We ran RPBE//rev-vdW-DF2 on Ru(CO)₂ adsorbed on Ru(0001) with an O precoverage of 11.8 nm⁻² (slab cell with a surface area of 1.02 nm²) (remark: the same calculation in rev-vdW-DF2 missed its lab check on clean surfaces) and found that its formation energy referenced to solid Ru and gas-phase CH₄, H₂O and H₂ is 4.81 eV and its adsorption energy relative to that on the clean surface (positive = destabilized) is 0.98 eV.
When the reaction GaCl3 → GaCl2* + Cl* at a full inhibitor layer of (dimethylamino)trimethylsilane (bound by SiMe3(NMe2) → SiC5H14N* + ½ H2; 2.0 per nm²) on clean Mo(110) (in-plane cell area 1.54 nm²) is calculated with optB88-vdW//r²SCAN+rVV10 (remark: not checked against measurements; other bonds change too; the inhibitors move aside, over an unknown barrier), the ΔEr for forming the adsorbed products from the non-interacting reactants is -4.15 eV.
When a H–O defect pair (Hᵢ–Oᵢ) in alpha-quartz silicon(IV) oxide in P3₂21, #154 (total magnetic moment 1 μB for q = 0 and 0 μB for q = -1, metastable configuration at q = -1) is calculated with r²SCAN + one-dimensional multiphonon theory with HSE06 coupling (remark: depends on where the coupling is taken; such values missed their lab check badly, and real capture can be far faster), the electron capture cross section by direct multiphonon emission at 300 K for the defect in charge state 0 is 9.1e-22 cm².
We ran harmonic transition-state theory on r²SCAN+rVV10//rev-vdW-DF2 on the reaction Zr(N(CH3)2)* → Zr* + N(CH3)2* on Si-terminated ZrSi2(021) (axes c < a < b) (remark: the same calculation in rev-vdW-DF2 missed its lab check on barriers; the barrier may be too low, as DFT didn't follow the whole path) and found that its decadic logarithm of the forward rate coefficient in s⁻¹ at 200 °C is -4.3, its decadic logarithm of the forward rate coefficient in s⁻¹ at 300 °C is -1.5, its decadic logarithm of the forward rate coefficient in s⁻¹ at 400 °C is 0.4 and its log₁₀(k_−1/s⁻¹), reverse step, per site with θ = 1 for each reacting adsorbate, T = 300 °C is 1.1.
When the tetragonal polymorph of ZrO₂ (P42/nmc) with 6.25% of its cations replaced by Y, one cation plane normal to the polar phase's b axis being filled before the adjacent one is started, and 1.56% of its O sites left vacant to balance the charge (no external stress, supercell composition Zr₃₀Y₂O₆₃) is calculated with DFT (r2SCAN) (remark: the same calculation in r2SCAN+rVV10 missed its lab check), the tr(ε^S)/3 (static, relative) is 48.3, the smallest principal value of εr^S (static) is 20.5, the middle principal static relative permittivity at fixed strain is 61.7 and the ε_max^S (static, largest principal value) is 62.7.
When an inhibitor layer of hexanethiol (bound by HexSH → C6H13S* + ½ H2) on bare Cu(111) (1.48 nm² cell, 0.7 molecules per nm²) is calculated with r²SCAN+rVV10, the surface coverage θ from the molecules' van der Waals radii is 0.29, the largest opening diameter is 8.1 Å and the mean h_top of the molecules, measured from the surface is 4.4 Å.
When one NH3 molecule in porous organosilicate glass (SiCOH) with two methyl groups to three Si (modelled as Si27C18O45H54) (at one cell's lowest site, centred 2.47 Å from the nearest atom of the undisturbed glass, closest contact H to O 2.39 Å, at rest) is calculated with r²SCAN+rVV10 (remark: the glass is a bond-switching model), the molecular Bader charge is 0.01 e, the maximum bond length in the molecule is 1.021 Å, the max. glass-atom displacement is 0.28 Å and the glass strain energy is 0.03 eV.
When e + C₂F₅Cl → Cl + C₂F₅+ + 2e (dissociative ionization, gas phase) (parent molecule: chloropentafluoroethane) is calculated with PBE0-D3(BJ)//ωB97X-D3(BJ), the thermochemical threshold Eth(0 K) is 12.81 eV.
We ran rev-vdW-DF2//r²SCAN+rVV10 on the reaction [S]* + Ta(NMe2)5 → NMe2* + [S]Ta(NMe2)4* (Ta(NMe2)5 = pentakis(dimethylamido)tantalum) at a full inhibitor layer of butanethiol (bound by BuSH → C4H9* + S* + ½ H2; 2.7 per nm²), less one molecule per cell, on clean W(110) (in-plane cell area 1.48 nm²) (remark: not checked against measurements; the separated products may be too high) and found that its reaction energy from the separated reactants to the separated products is 2.60 eV.
When the recoil ejection of SiCl from the surface of Si(100)-(2×1), with one Cl on each dimer atom (kick along the outward normal to the group SiCl as a whole, which has 3 Si-Si bonds to the surface and whose Si lies 1.94 Å below the highest atom, 1.18 nm² cell at 0 K) is calculated with RPBE on r²SCAN geometries (remark: the same calculation in r2SCAN missed its lab check on differences between elements' cohesive energies), the neutral SiCl removal energy at frozen geometry is 5.38 eV.
When the Σ59 (7-13)[11-2] symmetric tilt grain boundary in fcc Ag is calculated with PBEsol + Landauer transport (remark: the same calculation in r2SCAN missed its lab check), the AR is 0.167 fΩ m², the mean reflection coefficient for electrons is 12.8 % and the G/A (Landauer) is 0.7684 ×10¹⁵ S/m².
When the gas-phase reaction TeHI → TeH + I is calculated with a collision-limit estimate on PBE0-D3(BJ) (remark: not checked against measurements; spin-orbit coupling is treated only roughly), the log₁₀ of the upper-bound high-pressure-limit rate coefficient in s⁻¹ at 200 °C is -2.9, the log₁₀ of the upper-bound high-pressure-limit rate coefficient in s⁻¹ at 300 °C is 0.2 and the log₁₀ of the upper-bound high-pressure-limit rate coefficient in s⁻¹ at 400 °C is 2.4.
When a F–N defect pair (F_O–Nᵢ) in monoclinic hafnium(IV) oxide (energetically preferred configuration in each charge state) is calculated with hybrid DFT (HSE06) (remark: the pair may not be bound; the supercell may bias an open shell's anisotropy; not checked against measurements), the ΔEf (q = +3, EF = E_VBM) at a hydrostatic volume change ΔV/V0 = -1.5% is 114 meV, the ΔEf (q = +3, EF = E_VBM) at a hydrostatic volume change ΔV/V0 = +1.5% is -153 meV, the strain-induced shift in formation energy under -2% in-plane biaxial strain on (001), q = +3, EF = E_VBM is 56 meV, the strain-induced shift in formation energy under +2% in-plane biaxial strain on (001), q = +3, EF = E_VBM is -216 meV, the change in defect formation energy at -1% strain under uniaxial stress along [100], charge state +3, Fermi level at the VBM is -32 meV and the change in defect formation energy at +1% strain under uniaxial stress along [100], charge state +3, Fermi level at the VBM is 21 meV.
When the reaction B-N + H2 → B-H + H-N of one molecule with one B-N bond in H-containing amorphous SiBCN (8 at.% H, simulated as Si₂₈B₂₄N₅₄C₈H₁₀) (at one 1.55 Å bond picked for a low transition state, with the attacked B bonded to 3 N, and the leaving N to 2 B and 1 Si at angles of 105° and 118° to the bond, in the product) is calculated with r²SCAN+rVV10 (remark: the glass is a bond-switching model), the Bader charge on the attacked B atom is 2.13 e, the QTAIM charge of the leaving N atom is -2.06 e, the Bader charge on the attacking H atom of the molecule is -0.64 e and the Bader charge of the transferred hydrogen is 0.47 e.
When the reaction O-H* + Ru(dmbd)(CO)3 → O-Ru(CO)3(dmbd·H)* (Ru(dmbd)(CO)3 = tricarbonyl(2,3-dimethylbutadiene)ruthenium) on amorphous Al₂O₃ surface bearing 7.2 OH groups per nm² (in-plane cell area 1.11 nm²) is calculated with optB88-vdW//r²SCAN+rVV10 (remark: not checked against measurements; one patch of a glass that a learned potential made; the slab has a lower form), the ΔEr for forming the adsorbed products from the non-interacting reactants is -0.50 eV.
When Mo₃Al in Pm3̄n, #223 is calculated with PBEsol on rescaled r²SCAN geometries (remark: not checked against measurements), the bulk Sharvin conductance per unit area in the [001] direction at 300 K is 0.556 ×10¹⁵ S/m².
When the initial uptake of Mo(CO)6 after the inhibitor pyridine (100 Pa; a full layer wherever it stays) on bare Mo(110) versus amorphous SiO2 with 4.1 OH per nm² (precursor at 10 Pa) is calculated with transition-state theory on r²SCAN+rVV10 (no better than guessing on published processes) (remark: this method missed its lab check on sticking probabilities; first steps on ideal surfaces, not a film's selectivity; one patch of a glass that a learned potential made; the slab has a lower form; this approach missed its lab check on selectivity; uptake on Mo(110) is rough), the decadic logarithm of the uptake rate ratio r(Mo(110))/r(SiO₂) at 150 °C is -30.7, the decadic logarithm of the uptake rate ratio r(Mo(110))/r(SiO₂) at 250 °C is -25.5 and the decadic logarithm of the uptake rate ratio r(Mo(110))/r(SiO₂) at 350 °C is -21.9.
We ran DFT-PBEsol on wurtzite GaN alloyed with Ca and Ti at 8.33% and 8.33% of the cation sites, respectively (0 GPa, one Ga₄₀Ca₄Ti₄N₄₈ quasirandom supercell, lowest of the unconstrained ferroelectric switching paths found, 48 formula units) (remark: not checked against measurements) and found that its switching barrier Eb is 85.0 meV per formula unit.
We ran transition-state theory on r²SCAN+rVV10 on the etch step *Ga + *OH + HF(g) → *Ga-F + H2O(g) (HF turning OH into H2O) on hydroxylated β-Ga2O3(010), with 5.8 terminal OH and 5.8 bridging OH per nm² (A_cell = 1.37 nm²) (remark: not checked against measurements; the products lie above the transition state) and found that its log₁₀ of the surface reaction rate constant k (s⁻¹) from the adsorbed state at 25 °C is 10.0, its log₁₀ of the surface reaction rate constant k (s⁻¹) from the adsorbed state at 250 °C is 11.2 and its log₁₀ of the surface reaction rate constant k (s⁻¹) from the adsorbed state at 600 °C is 11.9.
When the reaction MoO2Cl2 → MoO2Cl* + Cl* (dissociative adsorption) on adsorbate-free monoclinic WO₃(001) (in-plane supercell area 1.08 nm²) is calculated with transition-state theory on rev-vdW-DF2//r²SCAN+rVV10 (remark: r2SCAN+rVV10 missed its lab check on barriers), the lg(r/s⁻¹) per free surface site, gas → TS, 1 Torr, 100 °C is 4.3, the lg(r/s⁻¹) per free surface site, gas → TS, 1 Torr, 200 °C is 3.1, the lg(r/s⁻¹) per free surface site, gas → TS, 1 Torr, 300 °C is 2.4, the lg(r/s⁻¹) per free surface site, gas → TS, 1 Torr, 400 °C is 2.0, the log10 k (s⁻¹) for barrier crossing from the adsorbed state, 100 °C is 5.0 and the log10 k (s⁻¹) for barrier crossing from the adsorbed state, 200 °C is 6.4.
We ran transition-state theory on rev-vdW-DF2//r²SCAN+rVV10 on dicarbonyl(methylcyclopentadienyl)(nitrosyl)molybdenum adsorbed on clean Pt(111) (lateral cell area 1.07 nm², under 10 Pa of gas) (remark: this method missed its lab check on desorption; its electronic state is in doubt) and found that its log10(equilibrium coverage) of the molecularly adsorbed species at 250 °C, as a fraction of sites and with reactions neglected is 0.0.
We ran DFT (r2SCAN) on an In atom (bonded to 5 O; 3.25 Å from the defect) at interstitial H (charge +1; as a hydroxyl; nearest metals Zn at 2.2 Å, Zn at 2.6 Å, In at 2.6 Å, In at 2.7 Å and In at 2.8 Å) in a-In–Ga–Zn–O with cation ratio In:Ga:Zn = 4:2:3 (remark: such values missed their lab check, which had only other elements; a learned potential made the glass) and found that its ¹¹⁵In C_Q is 167 MHz and its electric field gradient asymmetry parameter is 0.39.
We ran DFT (r2SCAN) on an O interstitial in Al₇BN₈ in Cm, #8 (atomically ordered alloy) and found that its Bader charge of the O atom in charge state -2 is -1.81 e.
We ran r²SCAN+rVV10//rev-vdW-DF2 on Al(N(CH₃)₂)3Br adsorbed on a (110)-oriented, aluminum-terminated Al₃Ti substrate (remark: the same calculation in rev-vdW-DF2 missed its lab check) and found that its ΔEf (vs. Al(s), HBr(g), CH₄(g), NH₃(g), H₂(g)) is 1.60 eV.